* fluorinated (-111) surface of monoclinic ZrO2 with 18.0 F atoms per nm², reaction Zr* + 4 F* + 2 CH4(g) → Zr vacancy + ZrF2(CH3)2(g) + 2 HF(g) at a top Zr atom (originally bonded to 6 F; already out on the surface, 6.4 Å from its lattice site), with surface reconstruction, 1.33 nm² surface cell: HSE06-D3(BJ)//r2SCAN+rVV10 (remark: r2SCAN+rVV10 missed its lab check on which materials etch; the surface has many rebuilt forms, and lower ones may exist; the surface is metastable, as it has a lower form) overall reaction energy per atom removed 7.08 eV
* SiH2Cl2(a) → SiH2Cl(a) + Cl(a) on Si-terminated TaSi2(10-12) predosed to a coverage of 6.5 I atoms/nm², 1.53 nm² of surface per periodic cell: rev-vdW-DF2 (remark: this method missed its lab check on clean surfaces' barriers; the layer rearranges into a higher form than its reference, and a lower one may exist; the search may have missed a lower arrangement of the layer; it binds differently on the clean surface) energy of the transition state less that on the clean surface, both relative to the gas 2.24 eV
* uncovered (111) face of copper, C atom (in C4H10AlO; bonded to 3 H and Al) of the adsorbed product of the step AlMe2(OiPr) → AlMe(OiPr)* + Me*, adsorbate coverage of 1.14 per nm²: r2SCAN on r2SCAN+rVV10 geometries (remark: the product may have lower forms) Bader charge of C (ground state) -0.75 e
* amorphous In-Ga-Zn oxide (In:Ga:Zn = 5:1:6), Zn atom (bonded to 4 O at 1.90 to 1.98 Å), defect-free, quenched sample 6: HSE06 on r2SCAN geometries (remark: such values missed their lab check; a learned potential made the glass) quadrupole coupling C_Q of ⁶⁷Zn 18.8 MHz
* V_O carrying 2 extra H atoms near the HfO2/GaN(0001) heterointerface, 0.8 Å into amorphous HfO2 from interface 1 (Ga face, (0001), of GaN): TASK (remark: one site in one model; includes a wider rearrangement of the stack; the same calculation in HSE06 missed its lab check) transition level above valence band of GaN (+2/0) 2.03 eV
* the aqueous conversion of [As(C2H3O2)2(OH)] (trigonal pyramidal, singlet, ligand bound by 2 carboxyl O) to [As(C2H3O2)2(OH)(H2O)] (seesaw, singlet, ligand bound by 2 carboxyl O), balanced by liquid water; ligand, in any protonation state: acetate: PBE0-D3(BJ)/SMD//B3LYP-D4 with no outer waters (remark: not checked against measurements) standard Gibbs energy change at 25 °C 24.5 kJ/mol
* β-Ga2O3 (space group C2/m), Si on Ga's site next to Zn on Ga's site, charge +1, spin 1/2, on the Ga site with 4 O at a mean 1.84 Å and the Ga site with 4 O at a mean 1.84 Å, about C1 symmetry, nucleus: Ga with 6 O at 1.93 to 2.07 Å, 2.03 Å from the atom with the most spin: HSE06 hybrid DFT (remark: the isotropic part lacks core polarization) isotropic ⁶⁹Ga hyperfine coupling a -48.9 MHz, axial ⁶⁹Ga hyperfine coupling b (A∥ = a + 2b) -0.18 MHz
* F on O's site in amorphous In-Zn oxide (In:Zn = 1:1), at an O site originally bonded to Zn at 1.96 Å, In at 2.02 Å, In at 2.14 Å: DD-PBE0 (remark: a learned potential made the glass; not checked against measurements; one site in one model) Fermi level, counted upwards from the conduction band minimum, at which the ion takes two electrons and parts into a neutral O vacancy and a distant ion (charge +1) 0.49 eV
* Ni (space group Fm-3m, no. 225), point defect He_i, most stable configuration on the diffusion path: GGA-PBEsol (remark: the same calculation in RPBE missed its lab check) relaxation volume 7.1 Å³
* amorphous In-Ga-Zn-O (In:Ga:Zn = 2:3:1), O atom (bonded to 2 Ga and 1 Zn; 3.91 Å from the defect) at interstitial H (charge +1; as a hydroxyl; nearest metals Zn at 2.5 Å, Ga at 2.6 Å, In at 2.6 Å, In at 2.7 Å and In at 2.7 Å): HSE06 on r2SCAN geometries (remark: such values missed their lab check; a learned potential made the glass) quadrupole coupling C_Q of ¹⁷O 5.41 MHz
* bilayer of H-MoSeTe (Se-Mo-Te from the bottom) in AbA CbC stacking, stacking listed bottom to top, anions in uppercase: rev-vdW-DF2 (remark: not checked against measurements) electrostatic potential step (vacuum above minus below) 1233.6 mV, interlayer shear mode of rigid layers 11.3 cm-1, interlayer breathing mode of rigid layers 24.7 cm-1
* oxygen vacancy near the Al2O3/GaN(0001) interface, 1.1 Å into amorphous Al2O3 from interface 2 (N face, (000-1), of GaN): HSE06 hybrid DFT (remark: one site in one model; the defect moves or rebonds away from this site; this method missed its lab check) transition level above valence band of GaN (+1/0) 1.43 eV